Computed values

With r²SCAN, we obtain for the Si0.5Ge0.5/Si(111) interface (remark: the alloy is an ordered stand-in) a valence-band edge of Si0.5Ge0.5 above that of Si of 0.41 eV and a conduction-band edge of Si0.5Ge0.5 above that of Si of 0.07 eV.